orthorhombic Si9C in Imm2, #44, (100) surface, slab thickness = 5.5 Å by PBEsol => average nearest-neighbour interatomic distance 2.123 angstrom, slab thickness between the outermost nuclei 4.612 angstrom, shortest nearest-neighbor distance 1.797 angstrom